Computed values

1. zinc-blende aluminum monophosphide [F$\bar{4}$3m, no. 216], Sb on the P site (Sb$_\text{P}$), neutral defects at 1e20 cm⁻³: r2SCAN + T-matrix and Boltzmann transport (remark: this method missed its lab check) mode-averaged phonon-defect scattering rate at ν = 1 THz 0.51 ns⁻¹, mode-averaged phonon-defect scattering rate at ν = 1.5 THz 4.2 ns⁻¹, mode-averaged phonon-defect scattering rate at ν = 2 THz 35 ns⁻¹, mode-averaged phonon-defect scattering rate at ν = 3 THz 180 ns⁻¹, mode-averaged phonon-defect scattering rate at ν = 4 THz 84 ns⁻¹, mode-averaged phonon-defect scattering rate at ν = 6 THz 77 ns⁻¹
2. diamond-cubic germanium [Fd$\bar{3}$m, no. 227], substitutional Y (Y$_\text{Ge}$), q = +1, Y relaxed off-site, no electron–phonon scattering, defect density 1e20 cm⁻³: HSE06 (partly with r2SCAN force constants) + T-matrix and Boltzmann transport (remark: the same calculation in r2SCAN missed its lab check on dopants that give free carriers; from a small supercell, whose images affect the defect strongly; rough, as an atom is too loosely held to be harmonic) mode-averaged phonon-defect scattering rate at ν = 0.5 THz 0.34 ns⁻¹, mode-averaged phonon-defect scattering rate at ν = 1 THz 13 ns⁻¹, mode-averaged phonon-defect scattering rate at ν = 1.5 THz 58 ns⁻¹, mode-averaged phonon-defect scattering rate at ν = 2 THz 150 ns⁻¹, mode-averaged phonon-defect scattering rate at ν = 3 THz 100 ns⁻¹, mode-averaged phonon-defect scattering rate at ν = 4 THz 41 ns⁻¹
3. alpha-Al2O3 [R-3c], P on Al's site, charge -2, P relaxed off the site, no free-carrier scattering, 1e20 defects/cm³: HSE06 (partly with r2SCAN force constants) + T-matrix and Boltzmann transport (remark: the same calculation in r2SCAN missed its lab check on dopants that give free carriers; the defect's scattering is probably a little low) mode-averaged phonon-defect scattering rate at ν = 2 THz 3.1 ns⁻¹, mode-averaged phonon-defect scattering rate at ν = 3 THz 53 ns⁻¹, mode-averaged phonon-defect scattering rate at ν = 4 THz 66 ns⁻¹, mode-averaged phonon-defect scattering rate at ν = 6 THz 340 ns⁻¹, mode-averaged phonon-defect scattering rate at ν = 8 THz 260 ns⁻¹, mode-averaged phonon-defect scattering rate at ν = 12 THz 240 ns⁻¹
4. zinc-blende boron nitride, S on the N site (S$_\text{N}$), +1 charge state, 1 × 10²⁰ defects per cm³, excluding phonon scattering by free carriers: HSE06 (partly with r2SCAN force constants) + T-matrix and Boltzmann transport (remark: the same calculation in r2SCAN missed its lab check on dopants that give free carriers; the defect's scattering is probably a little low) mode-averaged phonon-defect scattering rate at ν = 3 THz 0.058 ns⁻¹, mode-averaged phonon-defect scattering rate at ν = 4 THz 0.19 ns⁻¹, mode-averaged phonon-defect scattering rate at ν = 6 THz 1.2 ns⁻¹, mode-averaged phonon-defect scattering rate at ν = 8 THz 5.2 ns⁻¹, mode-averaged phonon-defect scattering rate at ν = 12 THz 97 ns⁻¹, mode-averaged phonon-defect scattering rate at ν = 16 THz 110 ns⁻¹
5. 4H-carborundum, F on the C site (F$_\text{C}$), 4H structure, F displaced from the hexagonal carbon site on relaxation, defect charge +1, 1×10²⁰ defects per cm³, excluding scattering by free carriers: HSE06 (partly with r2SCAN force constants) + T-matrix and Boltzmann transport (remark: the same calculation in r2SCAN missed its lab check on dopants that give free carriers; the defect's scattering is probably a little low; from a small supercell, whose images affect the defect strongly) mode-averaged phonon-defect scattering rate at ν = 2 THz 1.1 ns⁻¹, mode-averaged phonon-defect scattering rate at ν = 3 THz 8.8 ns⁻¹, mode-averaged phonon-defect scattering rate at ν = 4 THz 190 ns⁻¹, mode-averaged phonon-defect scattering rate at ν = 6 THz 170 ns⁻¹, mode-averaged phonon-defect scattering rate at ν = 8 THz 110 ns⁻¹, mode-averaged phonon-defect scattering rate at ν = 12 THz 100 ns⁻¹
6. wurtzite zinc monoxide, Ge on the Zn site (Ge$_\text{Zn}$), +2 charge state, 1 × 10²⁰ defects per cm³, excluding phonon scattering by free carriers: PBEsol (partly with r2SCAN force constants) + T-matrix and Boltzmann transport (remark: the same calculation in r2SCAN missed its lab check on dopants that give free carriers; the defect's scattering is probably a little low) mode-averaged phonon-defect scattering rate at ν = 1.5 THz 1.3 ns⁻¹, mode-averaged phonon-defect scattering rate at ν = 2 THz 4.6 ns⁻¹, mode-averaged phonon-defect scattering rate at ν = 3 THz 40 ns⁻¹, mode-averaged phonon-defect scattering rate at ν = 4 THz 44 ns⁻¹
7. zinc-blende GaP [F-43m], H on P's site, charge +2, H relaxed off the site, no free-carrier scattering, 1e20 defects/cm³: PBEsol (partly with r2SCAN force constants) + T-matrix and Boltzmann transport (remark: the same calculation in r2SCAN missed its lab check on dopants that give free carriers; the defect's scattering is probably a little low; rough, as an atom is too loosely held to be harmonic) mode-averaged phonon-defect scattering rate at ν = 0.5 THz 0.39 ns⁻¹, mode-averaged phonon-defect scattering rate at ν = 1 THz 11 ns⁻¹, mode-averaged phonon-defect scattering rate at ν = 1.5 THz 210 ns⁻¹, mode-averaged phonon-defect scattering rate at ν = 2 THz 130 ns⁻¹, mode-averaged phonon-defect scattering rate at ν = 3 THz 82 ns⁻¹
8. zinc-blende indium monoarsenide, O on the As site (O$_\text{As}$), +1 charge state, 1 × 10²⁰ defects per cm³, excluding phonon scattering by free carriers: HSE06 (partly with r2SCAN force constants) + T-matrix and Boltzmann transport (remark: the same calculation in r2SCAN missed its lab check on dopants that give free carriers; the defect's scattering is probably a little low) mode-averaged phonon-defect scattering rate at ν = 0.5 THz 0.83 ns⁻¹, mode-averaged phonon-defect scattering rate at ν = 1 THz 82 ns⁻¹, mode-averaged phonon-defect scattering rate at ν = 1.5 THz 42 ns⁻¹, mode-averaged phonon-defect scattering rate at ν = 2 THz 73 ns⁻¹
9. monoclinic gallium sesquioxide, F on the O site (F$_\text{O}$), O site, CN = 3, incl. 2 Ga_oct, q = +1, N$_{def}$ = 1×10^20 cm^-3, free-carrier scattering omitted: PBEsol (partly with r2SCAN force constants) + T-matrix and Boltzmann transport (remark: the same calculation in r2SCAN missed its lab check on dopants that give free carriers; the defect's scattering is probably a little low) mode-averaged phonon-defect scattering rate at ν = 1.5 THz 0.62 ns⁻¹, mode-averaged phonon-defect scattering rate at ν = 2 THz 2.7 ns⁻¹, mode-averaged phonon-defect scattering rate at ν = 3 THz 18 ns⁻¹, mode-averaged phonon-defect scattering rate at ν = 4 THz 29 ns⁻¹, mode-averaged phonon-defect scattering rate at ν = 6 THz 51 ns⁻¹
10. m-hafnium(IV) oxide, W on the Hf site (W$_\text{Hf}$), +2 charge state, 1 × 10²⁰ defects per cm³, excluding phonon scattering by free carriers: PBEsol (partly with r2SCAN force constants) + T-matrix and Boltzmann transport (remark: the same calculation in r2SCAN missed its lab check on dopants that give free carriers; the defect's scattering is probably a little low; the change in the bonds probably reaches beyond the atoms calculated; the host's anharmonic force constants fit less well than usual) mode-averaged phonon-defect scattering rate at ν = 1.5 THz 0.87 ns⁻¹, mode-averaged phonon-defect scattering rate at ν = 2 THz 3.4 ns⁻¹, mode-averaged phonon-defect scattering rate at ν = 3 THz 21 ns⁻¹, mode-averaged phonon-defect scattering rate at ν = 4 THz 36 ns⁻¹, mode-averaged phonon-defect scattering rate at ν = 6 THz 52 ns⁻¹, mode-averaged phonon-defect scattering rate at ν = 8 THz 73 ns⁻¹
11. wurtzite gallium mononitride [P6$_3$mc, no. 186], Ni on the Ga site (Ni$_\text{Ga}$), neutral charge state, spin moment 3 μ$_B$, defect density 1×10²⁰ cm⁻³: PBEsol (partly with r2SCAN force constants) + T-matrix and Boltzmann transport (remark: the same calculation in r2SCAN missed its lab check; leaves out scattering by the defect's spin or reorientation) mode-averaged phonon-defect scattering rate at ν = 1 THz 0.0080 ns⁻¹, mode-averaged phonon-defect scattering rate at ν = 1.5 THz 0.044 ns⁻¹, mode-averaged phonon-defect scattering rate at ν = 2 THz 0.15 ns⁻¹, mode-averaged phonon-defect scattering rate at ν = 3 THz 0.94 ns⁻¹, mode-averaged phonon-defect scattering rate at ν = 4 THz 4.9 ns⁻¹, mode-averaged phonon-defect scattering rate at ν = 6 THz 14 ns⁻¹
12. magnesium monoxide [Fm$\bar{3}$m, no. 225], Ge on the Mg site (Ge$_\text{Mg}$), neutral defects at 1e20 cm⁻³: PBEsol (partly with r2SCAN force constants) + T-matrix and Boltzmann transport (remark: the same calculation in r2SCAN missed its lab check) mode-averaged phonon-defect scattering rate at ν = 2 THz 0.65 ns⁻¹, mode-averaged phonon-defect scattering rate at ν = 3 THz 5.7 ns⁻¹, mode-averaged phonon-defect scattering rate at ν = 4 THz 80 ns⁻¹, mode-averaged phonon-defect scattering rate at ν = 6 THz 95 ns⁻¹, mode-averaged phonon-defect scattering rate at ν = 8 THz 91 ns⁻¹, mode-averaged phonon-defect scattering rate at ν = 12 THz 130 ns⁻¹
13. rutile tin(IV) oxide [P4$_2$/mnm, no. 136], Fe on the Sn site (Fe$_\text{Sn}$), q = +1, S = 3/2, without phonon–carrier scattering, n$_{def}$ = 1×10²⁰ cm⁻³: PBEsol (partly with r2SCAN force constants) + T-matrix and Boltzmann transport (remark: the same calculation in r2SCAN missed its lab check on dopants that give free carriers; the defect's scattering is probably a little low; leaves out scattering by the defect's spin or reorientation; the change in the bonds probably reaches beyond the atoms calculated; sensitive to a small gap between the defect's levels) mode-averaged phonon-defect scattering rate at ν = 1.5 THz 0.74 ns⁻¹, mode-averaged phonon-defect scattering rate at ν = 2 THz 3.0 ns⁻¹, mode-averaged phonon-defect scattering rate at ν = 3 THz 46 ns⁻¹, mode-averaged phonon-defect scattering rate at ν = 4 THz 44 ns⁻¹, mode-averaged phonon-defect scattering rate at ν = 6 THz 78 ns⁻¹, mode-averaged phonon-defect scattering rate at ν = 8 THz 130 ns⁻¹
14. wurtzite beryllium monoxide, interstitial Li (Li$_\text{i}$), +1 charge state, 1 × 10²⁰ defects per cm³, excluding phonon scattering by free carriers: r2SCAN + T-matrix and Boltzmann transport (remark: this method missed its lab check on dopants that give free carriers; the defect's scattering is probably a little low) mode-averaged phonon-defect scattering rate at ν = 3 THz 0.11 ns⁻¹, mode-averaged phonon-defect scattering rate at ν = 4 THz 0.38 ns⁻¹, mode-averaged phonon-defect scattering rate at ν = 6 THz 2.1 ns⁻¹, mode-averaged phonon-defect scattering rate at ν = 8 THz 7.6 ns⁻¹, mode-averaged phonon-defect scattering rate at ν = 12 THz 74 ns⁻¹, mode-averaged phonon-defect scattering rate at ν = 16 THz 100 ns⁻¹
15. zinc-blende aluminium arsenide [F$\bar{4}$3m, no. 216], Cu on the Al site (Cu$_\text{Al}$), -2 charge state, 1 × 10²⁰ defects per cm³, excluding phonon scattering by free carriers: r2SCAN + T-matrix and Boltzmann transport (remark: this method missed its lab check on dopants that give free carriers; the defect's scattering is probably a little low) mode-averaged phonon-defect scattering rate at ν = 0.5 THz 0.010 ns⁻¹, mode-averaged phonon-defect scattering rate at ν = 1 THz 0.23 ns⁻¹, mode-averaged phonon-defect scattering rate at ν = 1.5 THz 2.5 ns⁻¹, mode-averaged phonon-defect scattering rate at ν = 2 THz 45 ns⁻¹, mode-averaged phonon-defect scattering rate at ν = 3 THz 65 ns⁻¹, mode-averaged phonon-defect scattering rate at ν = 4 THz 62 ns⁻¹
16. diamond (carbon), substitutional Cd (Cd$_\text{C}$), -2 charge state, 1 × 10²⁰ defects per cm³, excluding phonon scattering by free carriers: HSE06 (partly with r2SCAN force constants) + T-matrix and Boltzmann transport (remark: the same calculation in r2SCAN missed its lab check on dopants that give free carriers; from a small supercell, whose images affect the defect strongly) mode-averaged phonon-defect scattering rate at ν = 4 THz 9.8 ns⁻¹, mode-averaged phonon-defect scattering rate at ν = 6 THz 1200 ns⁻¹, mode-averaged phonon-defect scattering rate at ν = 8 THz 97 ns⁻¹, mode-averaged phonon-defect scattering rate at ν = 12 THz 58 ns⁻¹, mode-averaged phonon-defect scattering rate at ν = 16 THz 110 ns⁻¹, mode-averaged phonon-defect scattering rate at ν = 24 THz 120 ns⁻¹
17. cubic gallium monoarsenide, vacant Ga lattice site, -3 charge state, 1 × 10²⁰ defects per cm³, excluding phonon scattering by free carriers: PBEsol (partly with r2SCAN force constants) + T-matrix and Boltzmann transport (remark: the same calculation in r2SCAN missed its lab check on dopants that give free carriers; the defect's scattering is probably a little low; the change in the bonds probably reaches beyond the atoms calculated; from a small supercell, whose images affect the defect strongly; a lower structure may have been missed; this charge state may not be the stable one) mode-averaged phonon-defect scattering rate at ν = 0.5 THz 0.20 ns⁻¹, mode-averaged phonon-defect scattering rate at ν = 1 THz 4.4 ns⁻¹, mode-averaged phonon-defect scattering rate at ν = 1.5 THz 41 ns⁻¹, mode-averaged phonon-defect scattering rate at ν = 2 THz 65 ns⁻¹, mode-averaged phonon-defect scattering rate at ν = 3 THz 78 ns⁻¹, mode-averaged phonon-defect scattering rate at ν = 4 THz 140 ns⁻¹
18. zinc-blende indium monophosphide [F$\bar{4}$3m, no. 216], Al on the In site (Al$_\text{In}$), neutral defects at 1e20 cm⁻³: r2SCAN + T-matrix and Boltzmann transport (remark: this method missed its lab check) mode-averaged phonon-defect scattering rate at ν = 0.5 THz 0.035 ns⁻¹, mode-averaged phonon-defect scattering rate at ν = 1 THz 0.71 ns⁻¹, mode-averaged phonon-defect scattering rate at ν = 1.5 THz 5.4 ns⁻¹, mode-averaged phonon-defect scattering rate at ν = 2 THz 22 ns⁻¹, mode-averaged phonon-defect scattering rate at ν = 3 THz 84 ns⁻¹
19. cubic boron monoarsenide, W on the B site (W$_\text{B}$), q = -1, W relaxed off-site to a vacancy–interstitial-like geometry, no electron–phonon scattering, defect density 1e20 cm⁻³: r2SCAN + T-matrix and Boltzmann transport (remark: this method missed its lab check on dopants that give free carriers; rough, as its electronic state depends on the k-points) mode-averaged phonon-defect scattering rate at ν = 1.5 THz 5.8 ns⁻¹, mode-averaged phonon-defect scattering rate at ν = 2 THz 110 ns⁻¹, mode-averaged phonon-defect scattering rate at ν = 3 THz 260 ns⁻¹, mode-averaged phonon-defect scattering rate at ν = 4 THz 200 ns⁻¹, mode-averaged phonon-defect scattering rate at ν = 6 THz 160 ns⁻¹, mode-averaged phonon-defect scattering rate at ν = 8 THz 140 ns⁻¹
20. c-elemental silicon, interstitial Ti (Ti$_\text{i}$), q = +1, S = 3/2, without phonon–carrier scattering, n$_{def}$ = 1×10²⁰ cm⁻³: HSE06 (partly with r2SCAN force constants) + T-matrix and Boltzmann transport (remark: the same calculation in r2SCAN missed its lab check on dopants that give free carriers; leaves out scattering by the defect's spin or reorientation) mode-averaged phonon-defect scattering rate at ν = 1 THz 0.10 ns⁻¹, mode-averaged phonon-defect scattering rate at ν = 1.5 THz 0.56 ns⁻¹, mode-averaged phonon-defect scattering rate at ν = 2 THz 2.0 ns⁻¹, mode-averaged phonon-defect scattering rate at ν = 3 THz 14 ns⁻¹, mode-averaged phonon-defect scattering rate at ν = 4 THz 66 ns⁻¹, mode-averaged phonon-defect scattering rate at ν = 6 THz 140 ns⁻¹
21. wurtzite aluminium nitride, Y on the Al site (Y$_\text{Al}$), neutral defects at 1e20 cm⁻³: r2SCAN + T-matrix and Boltzmann transport (remark: this method missed its lab check) mode-averaged phonon-defect scattering rate at ν = 2 THz 2.4 ns⁻¹, mode-averaged phonon-defect scattering rate at ν = 3 THz 44 ns⁻¹, mode-averaged phonon-defect scattering rate at ν = 4 THz 490 ns⁻¹, mode-averaged phonon-defect scattering rate at ν = 6 THz 110 ns⁻¹, mode-averaged phonon-defect scattering rate at ν = 8 THz 93 ns⁻¹, mode-averaged phonon-defect scattering rate at ν = 12 THz 71 ns⁻¹
22. zinc-blende Ge$_{0.5}$Si$_{0.5}$, Y on the Si site (Y$_\text{Si}$), ordered supercell, defect charge +1, Y displaced from the lattice site after relaxation, defect density 1e20 cm^-3, excluding scattering by free carriers: HSE06 (partly with r2SCAN force constants) + T-matrix and Boltzmann transport (remark: the same calculation in r2SCAN missed its lab check on dopants that give free carriers; rough, as its electronic state depends on the k-points; the real, disordered material conducts heat much less well) mode-averaged phonon-defect scattering rate at ν = 0.5 THz 0.084 ns⁻¹, mode-averaged phonon-defect scattering rate at ν = 1 THz 2.1 ns⁻¹, mode-averaged phonon-defect scattering rate at ν = 1.5 THz 70 ns⁻¹, mode-averaged phonon-defect scattering rate at ν = 2 THz 91 ns⁻¹, mode-averaged phonon-defect scattering rate at ν = 3 THz 140 ns⁻¹, mode-averaged phonon-defect scattering rate at ν = 4 THz 120 ns⁻¹
23. beta-Si3N4 [P63/m], Ge on Si's site, neutral, 1e20 defects/cm³: PBEsol (partly with r2SCAN force constants) + T-matrix and Boltzmann transport (remark: the same calculation in r2SCAN missed its lab check; this method makes the pure crystal's conductivity far too high) mode-averaged phonon-defect scattering rate at ν = 2 THz 0.65 ns⁻¹, mode-averaged phonon-defect scattering rate at ν = 3 THz 6.7 ns⁻¹, mode-averaged phonon-defect scattering rate at ν = 4 THz 23 ns⁻¹, mode-averaged phonon-defect scattering rate at ν = 6 THz 150 ns⁻¹, mode-averaged phonon-defect scattering rate at ν = 8 THz 94 ns⁻¹, mode-averaged phonon-defect scattering rate at ν = 12 THz 79 ns⁻¹
24. monoclinic ZrO2 [P21/c], Zn on Zr's site, charge -2, no free-carrier scattering, 1e20 defects/cm³: r2SCAN + T-matrix and Boltzmann transport (remark: this method missed its lab check on dopants that give free carriers; the defect's scattering is probably a little low; the host's anharmonic force constants fit less well than usual) mode-averaged phonon-defect scattering rate at ν = 1.5 THz 6.1 ns⁻¹, mode-averaged phonon-defect scattering rate at ν = 2 THz 25 ns⁻¹, mode-averaged phonon-defect scattering rate at ν = 3 THz 140 ns⁻¹, mode-averaged phonon-defect scattering rate at ν = 4 THz 110 ns⁻¹, mode-averaged phonon-defect scattering rate at ν = 6 THz 110 ns⁻¹, mode-averaged phonon-defect scattering rate at ν = 8 THz 130 ns⁻¹
25. IGZO [R3m, no. 160], Ti on the Zn site (Ti$_\text{Zn}$), ordered host, 1×10²⁰ defects per cm³ in charge state +2, excluding free-carrier scattering: r2SCAN + T-matrix and Boltzmann transport (remark: this method missed its lab check on dopants that give free carriers; the defect's scattering is probably a little low; the real, disordered material conducts heat much less well) mode-averaged phonon-defect scattering rate at ν = 0.5 THz 0.017 ns⁻¹, mode-averaged phonon-defect scattering rate at ν = 1 THz 0.28 ns⁻¹, mode-averaged phonon-defect scattering rate at ν = 1.5 THz 1.9 ns⁻¹, mode-averaged phonon-defect scattering rate at ν = 2 THz 14 ns⁻¹, mode-averaged phonon-defect scattering rate at ν = 3 THz 48 ns⁻¹, mode-averaged phonon-defect scattering rate at ν = 4 THz 48 ns⁻¹